CoNiSi2As2 (space group R3m), (11-20) surface, 4.1 Å film / PET-OMat-S (machine-learned potential) / surface energy: 0.8 J/m²
MnCaSi (100) (space group P4/nmm), film thickness 3.9 Å / LDA / net magnetic moment: 1.0 μB per atom
MoTaSe4 (space group Cm), 2D slab, layer count 4 / PBE+D3(BJ) / density of states within about 0.2 eV of the Fermi level: 0.558 states/eV per atom
Pr (praseodymium) (space group Fm-3m) / GGA-PBE / density of states within about 0.2 eV of the Fermi level: 6.709 states/eV per atom / mean Fermi velocity: 1.223 10⁵ m/s / spin polarisation near the Fermi level: 85.68 % / largest spin moment on one atom: 2.793 μB [experimental value: Pr (α-dcph, P63/mmc): ordered moment 0.36 μB (for Pr)]
ordered InSb0.5As0.5 (space group P-4m2), +2% biaxial strain in the (001) plane / LDA (remark: doubtful: the k-points may have missed a band edge, or a crossing of bands) / calculated gap between filled and empty levels: 0.025 eV
CdMgTe2 (space group P3m1), (11-20) surface, 9.1 Å film / r²SCAN / electron affinity: 3.4 eV
Ga2NP (space group R3m) / PET-OMat-S (machine-learned potential) / volume: 16 Å³ per atom
chlorargyrite (silver chloride), (110)-oriented surface, film thickness 11.9 Å / GGA-PBE / surface energy: 0.3 J/m²